First-principles data

| Crystal | Space group | Case | Method | Remark | Result |
|---|---|---|---|---|---|
| Cd5ZnSe3Te3 | P3m1 | - | HSE | - | calculated band gap 1.11 eV |
| orthorhombic Ta₂Nb₂AsN₃ | Pmm2 | -1.6% (001) biaxial strain | GGA-PBEsol | without LO-TO splitting | highest zone-center phonon frequency 547 cm⁻¹ |